- monoclinic Na9 P1 Sb2 [#12], Te dopant on a Sb site, site fraction 1/4: TPSS (remark: doubtful: it includes the strain energy of another functional's geometry) energy of substitution -0.35 eV
- willemite-II Si<sub>3</sub>N<sub>4</sub> [#220], O dopant on a N site, 6.25% O-doped: mBJ (remark: doubtful) total magnetic moment per cell 0.245 μB, largest atomic spin magnetic moment 0.016 μB
- tetragonal Co1 La1 Si1 [#129], (100) surface, film thickness 8.0 Å: optB86b-vdW (remark: doubtful: it includes the strain energy of another functional's geometry) surface energy 1.37 J/m²
- monoclinic Ga2 In3 N8 Y3 [#8]: DFT (r2SCAN) calculated band gap E<sub>g</sub> 1.30 eV
- trigonal Se2 V1 [#164]: PBE+D3(BJ) (remark: not the ground state) near-Fermi-level density of states (DOS, window half-width ≈ 0.2 eV) 0.687 states/eV per atom, mean Fermi speed 3.269 10⁵ m/s, spin polarization ratio near the Fermi energy -0.12 %, largest atomic spin magnetic moment 0.401 μB
- monoclinic As4 Ga5 P1 [#8], Hg dopant on a Ga site (site 3 of 5), site fraction 1/15: DFT (PBE) (remark: doubtful: it includes the strain energy of another functional's geometry) energy of substitution 1.61 eV
- 6H-ZnS, neutral Zn interstitial, supercell of 36 atoms, under sulfur-rich conditions: PET-OMat-S (machine-learned potential) formation energy 4.50 eV
- InSbSeTe2 [R3m], sheet, 3 layers: PBE+D3(BJ) (remark: doubtful: the gap is so narrow that the bands may be inverted) electron band mass 0.28 m₀
- In2AlSb3 [P3m1], (11-20) surface, 6.8 Å film: DFT (PBEsol) mean nearest-neighbor separation 2.738 Å, film thickness (nucleus to nucleus) 5.203 Å, minimum distance between any two atoms 2.639 Å
- AlB5N6 [P31m], neutral N vacancy (site 1 of 3), 36-atom cell: DFT (PBE) average outward breathing displacement of the defect's nearest neighbours 0.095 Å, maximum host-atom displacement 0.390 Å
- rock-salt TiN [Fm-3m], neutral Ti vacancy, 32-atom cell: TPSS near-Fermi-level density of states (DOS, window half-width ≈ 0.4 eV) 0.406 states/eV per atom
- normal spinel Mg<sub>2</sub>SnO<sub>4</sub>, In dopant on a Sn site, site fraction 1/4: PBEsol+U (remark: doubtful: the moment doesn't fit the electron count, so bands are partly filled on this k-mesh) total magnetic moment per cell 0.849 μB, largest atomic spin magnetic moment 0.129 μB
- tetragonal Fe1 Ru1 Sc1 Ta1 [#99]: SevenNet-l3i5 (machine-learned potential) E<sub>f</sub> -0.39 eV/atom
- monoclinic Pt1 Si4 Ti1 Zr2 [#6], Zn dopant on a Si site (next to 2 Si, 2 Ti and 3 Zr), 6.25% Zn-doped: DFT (PBE) cell parameter a 5.093 Å, cell parameter along the b axis 3.775 Å, unit-cell edge length c 6.963 Å, ⟨d⟩ from the doped site to its 7 NNs 2.731 Å, change in cell volume per atom -0.871 %
- GeTe [P63/mmc]: SevenNet-0 (machine-learned potential) E<sub>f</sub> -0.07 eV/atom [experimental value: GeTe (R3m): formation enthalpy = -33.4 kJ/mol (298 K)]
- Hf3Ge2 [P4/mbm], (100) surface, 3.5 Å film: DFT (PBEsol) near-Fermi-level density of states (DOS, window half-width ≈ 0.2 eV) 1.385 states/eV per atom
- monoclinic Cd1 O3 S1 Zn3 [#6], Ag dopant on a Cd site, ε<sub>biaxial</sub> = +1.5%, strain plane (001) in the ordered-cell basis, doping level 1/4: DFT (PBEsol) cell parameter a 5.555 Å, cell parameter along the b axis 3.516 Å, unit-cell edge length c 6.127 Å, ⟨d⟩ from the doped site to its 4 NNs 2.330 Å, change in cell volume per atom 0.002 %
- trigonal Hg2 S1 Se1 [#156], (11-20) surface, film thickness 4.3 Å: DFT (LDA) calculated band gap E<sub>g</sub> 1.39 eV
- monoclinic C4 Mo1 Nb1 Zr2 [#12]: DFT (r2SCAN) near-Fermi-level density of states (DOS, window half-width ≈ 0.2 eV) 0.354 states/eV per atom
- monoclinic Ga4 Ru3 [#12], (001) surface, film thickness 14.3 Å: DFT (PBE) work function φ 4.26 eV
- monoclinic Hf1 Pt1 Se6 Ta1 [#8], 2D form, 1L: DFT (LDA) (remark: doubtful: it includes the strain energy of another functional's geometry) E<sub>f</sub> -0.68 eV/atom
- tetragonal Ba1 F1 Li1 Te1 [#129], (100) surface, film thickness 4.5 Å: rSCAN (remark: doubtful: it includes the strain energy of another functional's geometry) surface energy 0.55 J/m²
- monoclinic Ge6 Si1 [#8], Ga dopant on a Ge site (site 3 of 12), 4.17% Ga-doped: DFT (PBEsol) cell parameter a 13.26 Å, cell parameter along the b axis 3.981 Å, unit-cell edge length c 12.01 Å, ⟨d⟩ from the doped site to its 4 NNs 2.428 Å, change in cell volume per atom 0.121 %
- rhombohedral C1 N1 Nb1 Ta1 [#160], neutral Ta-on-Nb antisite defect, periodic cell with 28 atoms: DFT (r2SCAN) near-Fermi-level density of states (DOS, window half-width ≈ 0.4 eV) 0.277 states/eV per atom